Calculated properties

silicon, substitutional yttrium impurity (YSi), charge 0, spin 1/2, about C1 symmetry, nucleus: Si with 4 Si at 2.36 to 2.37 Å, 3.07 Å from the atom with the most spin, mean of 2 alike
functional: HSE06
remark: sensitive to the k-mesh
spin-up minus spin-down electron count in the atom's Voronoi cell: 0.026 electrons
s-projected spin magnetization within the atom's PAW sphere: 0.004 electrons
p-orbital spin population in the atom's PAW sphere: 0.001 electrons
d-projected spin magnetization within the atom's PAW sphere: 0.004 electrons

4H-silicon carbide, interstitial boron (B_i), 4H polytype, charge 0, spin 1/2, about Cs symmetry, nucleus: C with 1 B at 1.39 Å and 2 Si at 1.77 Å, with the most spin
functional: r2SCAN on HSE06 geometries
remark: this charge is never the stable one
spin-up minus spin-down electron count in the atom's Voronoi cell: 0.456 electrons

m-hafnia, interstitial iron (Fe_i), charge +3, spin 3/2, about Ci symmetry, nucleus: Hf with 7 O at 2.03 to 2.23 Å, 3.01 Å from the atom with the most spin, mean of 2 alike
functional: HSE06
spin-up minus spin-down electron count in the atom's Voronoi cell: 0.000 electrons
d-projected spin magnetization within the atom's PAW sphere: -0.001 electrons

low quartz (silica), phosphorus-for-silicon substitution (PSi), charge 0, spin 1/2, about C2 symmetry, nucleus: Si with 4 O at 1.61 to 1.62 Å, 3.02 Å from the atom with the most spin, mean of 2 alike
functional: PBEsol on HSE06 geometries
remark: this charge is never the stable one
spin-up minus spin-down electron count in the atom's Voronoi cell: 0.005 electrons

zinc-blende SiGe (F-43m), P on Si's site next to interstitial H, an ordered alloy, charge +1, spin 1/2, about C3v symmetry, nucleus: Ge with 1 H at 1.85 Å and 3 Si at 2.36 Å, with the most spin
functional: r2SCAN on HSE06 geometries
remark: this charge is never the stable one
spin-up minus spin-down electron count in the atom's Voronoi cell: 0.298 electrons

β-Si3N4 (P63/m), P on N's site, charge +1, spin 1/2, on the N site with 3 Si at a mean 1.73 Å, about C3h symmetry, nucleus: Si with 4 N at 1.72 to 1.74 Å, 3.97 Å from the atom with the most spin, mean of 6 alike
functional: HSE06
remark: this charge is never the stable one
spin-up minus spin-down electron count in the atom's Voronoi cell: 0.000 electrons